Task: estimate the DFT-PBEsol result for PbSnTeSe (P2₁/m) (remark: doubtful: the gap is so narrow that the bands may be crossed or inverted).
Answer: theoretical smallest valence-to-conduction band gap at the same k-point 0.062 eV